crystal & symmetry & functional & result \\
\hline
MgHfZr2 & R3m & r2SCAN & mean Mg Bader volume 12.1 Å³; mean Hf Bader volume 21.7 Å³; mean Zr Bader volume 29.2 Å³ \\
Sr2ZnBi2 & Cmc21 & r2SCAN+rVV10 & mean Sr Bader volume 21.7 Å³; mean Zn Bader volume 20.9 Å³; mean Bi Bader volume 51.0 Å³ \\
hexagonal Au2MgScSi2 & #187 & r2SCAN & mean Sc Bader volume 10.8 Å³; mean Mg Bader volume 6.0 Å³; mean Au Bader volume 26.9 Å³; mean Si Bader volume 17.1 Å³ \\
tetragonal Ga2CuIr2CoHf2 & #115 & r2SCAN & mean Hf Bader volume 12.2 Å³; mean Co Bader volume 13.1 Å³; mean Ir Bader volume 22.0 Å³; mean Cu Bader volume 13.1 Å³; mean Ga Bader volume 13.0 Å³ \\
Hf2ON2 & C2/m & r2SCAN & mean Hf Bader volume 10.7 Å³; mean O Bader volume 15.5 Å³; mean N Bader volume 15.3 Å³ \\
rhombohedral Nb3ZrO6 & #148 & r2SCAN & mean Zr Bader volume 10.5 Å³; mean Nb Bader volume 12.3 Å³; mean O Bader volume 14.7 Å³ \\
TiV3C2As2 & P3m1 & r2SCAN & mean Ti Bader volume 8.8 Å³; mean V Bader volume 8.7 Å³; mean C Bader volume 11.8 Å³; mean As Bader volume 19.1 Å³ \\
tetragonal In2Mg6Ca & #123 & r2SCAN & mean Ca Bader volume 17.0 Å³; mean Mg Bader volume 18.2 Å³; mean In Bader volume 49.0 Å³ \\
monoclinic Cs6H3IBr2 & #12 & r2SCAN+rVV10 & mean Cs Bader volume 42.1 Å³; mean H Bader volume 22.8 Å³; mean I Bader volume 58.7 Å³; mean Br Bader volume 47.8 Å³ \\
SrGa2O4 & P21/c & r2SCAN & mean Sr Bader volume 17.6 Å³; mean Ga Bader volume 8.9 Å³; mean O Bader volume 15.9 Å³ \\
tetragonal Zn4TaTi5 & #123 & r2SCAN & mean Ti Bader volume 12.1 Å³; mean Ta Bader volume 22.8 Å³; mean Zn Bader volume 18.9 Å³ \\
orthorhombic GaAu5Pd2 & #55 & r2SCAN & mean Pd Bader volume 15.9 Å³; mean Au Bader volume 17.8 Å³; mean Ga Bader volume 12.0 Å³ \\
tetragonal CdPbF4 & #123 & r2SCAN & mean Pb Bader volume 20.2 Å³; mean Cd Bader volume 14.3 Å³; mean F Bader volume 13.8 Å³ \\
monoclinic UCrBa2S6 & #12 & r2SCAN & mean Ba Bader volume 26.5 Å³; mean Cr Bader volume 9.6 Å³; mean U Bader volume 17.8 Å³; mean S Bader volume 27.0 Å³ \\
monoclinic CePbK2Br8 & #10 & r2SCAN+rVV10 & mean K Bader volume 22.0 Å³; mean Pb Bader volume 26.1 Å³; mean Ce Bader volume 18.9 Å³; mean Br Bader volume 43.5 Å³ \\
monoclinic Rh2La5Ge5 & #12 & r2SCAN & mean La Bader volume 23.2 Å³; mean Rh Bader volume 22.7 Å³; mean Ge Bader volume 27.5 Å³ \\
tetragonal Al2Fe4C & #141 & r2SCAN & mean Fe Bader volume 13.6 Å³; mean Al Bader volume 8.0 Å³; mean C Bader volume 8.8 Å³ \\
monoclinic RhPdMnSe4 & #8 & r2SCAN & mean Mn Bader volume 11.5 Å³; mean Pd Bader volume 16.1 Å³; mean Rh Bader volume 15.6 Å³; mean Se Bader volume 24.1 Å³ \\
monoclinic Sn2Ba2Sb2P & #12 & r2SCAN+rVV10 & mean Ba Bader volume 28.8 Å³; mean Sn Bader volume 27.8 Å³; mean Sb Bader volume 42.7 Å³; mean P Bader volume 31.8 Å³ \\
rhombohedral Ga2Fe3 & #166 & r2SCAN & mean Fe Bader volume 12.1 Å³; mean Ga Bader volume 13.5 Å³ \\
tetragonal GaLa8Ge5 & #82 & r2SCAN & mean La Bader volume 25.2 Å³; mean Ga Bader volume 35.1 Å³; mean Ge Bader volume 35.5 Å³ \\
monoclinic GaAg2Se3 & #9 & r2SCAN+rVV10 & mean Ag Bader volume 22.5 Å³; mean Ga Bader volume 14.7 Å³; mean Se Bader volume 29.6 Å³ \\
orthorhombic Ga2NiTm & #63 & r2SCAN & mean Tm Bader volume 15.3 Å³; mean Ni Bader volume 15.7 Å³; mean Ga Bader volume 17.4 Å³ \\
monoclinic Mo2GdCsO8 & #13 & r2SCAN & mean Cs Bader volume 37.0 Å³; mean Gd Bader volume 13.9 Å³; mean Mo Bader volume 10.1 Å³; mean O Bader volume 15.8 Å³ \\